First-principles data

1. Si in Fd-3m, in shear on (001) along [110], other stresses relaxed: RPBE (remark: the same calculation in r2SCAN missed its lab check) ideal shear strength (first maximum of the true stress) 14.3 GPa
2. AlN (aluminum nitride) in P6_3mc, periodically ordered alloy containing 1 Mg_Al per 8 Al lattice sites, wurtzite structure, neutral Al7MgN8 cell of symmetry P3m1, in shear on (10-10) along [-12-10], other stresses relaxed: r2SCAN (remark: not checked against measurements; earlier instabilities weren't tested) ideal shear strength (first maximum of the true stress) 14.9 GPa, shear strain (engineering) at peak stress 21 %, relative change in ideal shear strength τ_max vs. the pure host -25.3 %